Calculated properties

According to r²SCAN+rVV10, full-Heusler Co2CrAl has a volume of 11.3 A^3/atom.
At the PBE level, orthorhombic Sc6NiSi3 (Amm2) shows a ρ_calc of 3.58 g/cm^3, an energy relative to the most stable decomposition products of 64 meV/atom, a cohesive energy E_c of 4.97 eV per atom and a N(E_F) of 0.95 per eV per atom.
According to r2SCAN, cubic Lu2NiSn (Fm-3m) has a magnetic moment of 0.00 μB per atom.
At the r2SCAN level, monoclinic Mn3FeO7(OH) (Cm) shows a ρ_calc of 5.05 g/cm^3 and a cohesive energy E_c of 4.82 eV per atom.
According to r²SCAN+rVV10, tetragonal BaAl2Po4 (P4/nbm) has an E_f of -0.79 eV per atom.
According to HSEsol, rhombohedral Ac3SbSe3 (R3c) has a calculated minimum vertical gap between the valence and conduction bands of 1.23 eV, a calculated band gap with SOC of 1.09 eV, a ρ_calc of 8.19 g/cm^3 and an energy relative to the most stable decomposition products of -6 meV/atom.
According to r²SCAN+rVV10, monoclinic Pb2Bi2O4Te (C2/m) has an E_f of -1.11 eV per atom.
At the PBEsol level, Cu4Mn3O8 (P2/m) shows a ρ_calc of 5.16 g/cm^3 and a N(E_F) of 0.49 per eV per atom.